| formula | symmetry | method | net magnetic moment [μB/atom] |
|---|---|---|---|
| Sc-Mn-Pd compound ScMnPd$_{6}$ | P4/mmm | DFT-r2SCAN | 0.6 |
| Mo-Rh-Co-Ir compound Mo$_{4}$Rh$_{8}$Co$_{3}$Ir | Cm | r2SCAN+rVV10 | 0.3 |